ordered PbS$_{0.125}$Se$_{0.875}$ in Pmmm, neutral Pb-site vacancy (site 4 of 4), 32-atom supercell, elemental reference states
functional: OFR2
remark: doubtful: it includes the strain energy of another functional's geometry
defect formation enthalpy ΔH$_f$: 2.33 eV